Simulation summary

When NaNbO3 (lueshite, Pbcm) is measured, the density is 4.575 g/cm³ (X-ray density).
Task: estimate the HSE06 result for sodium niobium oxide (NaNbO3) in P4mm.
Answer: cell parameter a 3.901 angstrom, unit-cell parameter c 4.053 angstrom, calculated density 4.412 g/cm³ and nearest-neighbor distance averaged over all atoms 2.021 angstrom

Task: estimate the r2SCAN result for Pb3SnTe4 in C2/m (-0.5% biaxial strain in the (001) plane) (remark: doubtful).
Answer: m_e* 0.15 mₑ

Q: What does PBEsol give for the Co-Pt-Rh-Al compound CoPtRh3Al3 in P4mm?
A: The E_form is -0.66 eV/atom.

Q: What does r2SCAN give for niobium oxide (NbO) in Pm-3m (shear strain of +6.75% between the [001] and [110] directions)?
A: The nearest-neighbor distance averaged over all atoms is 2.109 angstrom, the shortest Nb–neighbor distance in the first coordination shell is 2.109 angstrom and the longest Nb–neighbour distance in the first coordination sphere is 2.110 angstrom.

Task: estimate the GW (G0W0 from r²SCAN) result for W3MoO12 in I4mm (+1.2% uniaxial strain along [100]) (remark: doubtful).
Answer: extinction coefficient at 589 nm 0.204

Q: What does OFR2 give for niobium lead carbide (Nb2PbC) in P6_3/mmc?
A: The mean atomic volume is 16.3 A^3/atom.

Q: What does SOGGA give for the Pt-Co-Rh-Cu compound Pt4CoRhCu8 in P2/m (remark: doubtful: it includes the strain energy of another functional's geometry)?
A: The E_form is -0.03 eV/atom.

Q: What does HISS give for Ti5C4O in R-3m?
A: The average DOS within approximately ±0.2 eV of the Fermi level is 0.283 states/eV per atom.

Q: What does rMS-RPBEl give for Ni4Pt4Cu in I4/mmm (+3% biaxial strain in the (110) plane)?
A: The average DOS within approximately ±0.2 eV of the Fermi level is 1.077 states/eV per atom, the spin polarisation in the vicinity of the Fermi level is -46.52 % and the maximum spin magnetic moment on a single atom is 0.872 μB.

In experiments on AuCl3 (monoclinic, P21/c) at ambient pressure, the density is 4.7 g/cm³ (298 K).
Q: What does rev-vdW-DF2 give for gold chloride (AuCl3) in P2_1/c (pressure: 8 GPa)?
A: The cell parameter a is 5.743 angstrom, the lattice constant b is 10.04 angstrom, the unit-cell parameter c is 5.775 angstrom, the calculated density is 6.299 g/cm³ and the nearest-neighbor distance averaged over all atoms is 2.291 angstrom.

Q: What does HSE06 give for Sn2Cd3Se3Te2 in R-3m?
A: The average DOS within approximately ±0.2 eV of the Fermi level is 0.044 states/eV per atom.

Q: What does HSE06 give for Ca2SF2 in P-3m1?
A: The mean atomic volume is 17.4 A^3/atom.

Q: What does r2SCAN give for Au3BiSe4 in C2/m?
A: The mean atomic volume is 23.7 A^3/atom.

Q: What does HSE06 give for yttrium scandium bismuth sulfide (Y2Sc2BiS3) in Cmmm?
A: The lowest zone-center optical phonon frequency (negative if imaginary) is 69.13 cm⁻¹.

Task: estimate the LDA result for cesium nickel hydride (Cs2NiH4) in I4/mmm (remark: doubtful: it includes the strain energy of another functional's geometry).
Answer: E_form -0.29 eV/atom

Task: estimate the evGW@r²SCAN result for tin bismuth niobium oxide (Sn2BiNbO6) in R3 (under uniaxial strain of +3% in the [11-20] direction).
Answer: calculated minimum direct band gap 4.181 eV

Q: What does PBEsol give for thallium rubidium lanthanum oxide (TlRbLa2O4) in P-6m2 (remark: without LO-TO splitting)?
A: The highest optical phonon frequency at Γ is 425 cm⁻¹.

Task: estimate the MACE-MPA-0 (machine-learned potential) result for Cu2SiS4 in I-42m (remark: doubtful: it relaxed to a cell whose proportions differ from the given one's by over 8%).
Answer: mean atomic volume 19.7 A^3/atom

Task: estimate the PBEsol result for indium gallium aluminum antimonide (In5GaAl2Sb8) in Cm (+3% (001) biaxial strain).
Answer: mean atomic volume 26.1 A^3/atom

Q: What does PET-OMAD-S (machine-learned potential) give for Ti4C3Sb in R-3m (remark: without LO-TO splitting)?
A: The highest optical phonon frequency at Γ is 677 cm⁻¹.

Q: What does RPA@r²SCAN give for ScGa2AlN4 in I-4?
A: The E_form is -1.07 eV/atom.

Q: What does r2SCAN give for scandium gallium aluminum nitride (Sc3GaAl2N6) in Cm (under uniaxial strain of +1.6% in the [001] direction)?
A: The cell parameter a is 11.39 angstrom, the lattice constant b is 3.336 angstrom, the unit-cell parameter c is 7.821 angstrom, the calculated density is 3.855 g/cm³, the nearest-neighbor distance averaged over all atoms is 1.968 angstrom and the shortest Sc–neighbor distance in the first coordination shell is 2.036 angstrom.

Q: What does r2SCAN give for barium thallium niobium oxide (Ba2TlNbO6) in R-3 (under uniaxial strain of +1.6% in the [0001] direction)?
A: The mean atomic volume is 15.1 A^3/atom.

Q: What does HSE06 give for the Pd-Cu-Ga compound Pd2CuGa in P4/mmm (+1.6% (001) biaxial strain)?
A: The mean atomic volume is 14.1 A^3/atom.